Task: estimate the PBE+U result for LaMn7O12 (C2/m).
Answer: formation energy -2.26 eV per atom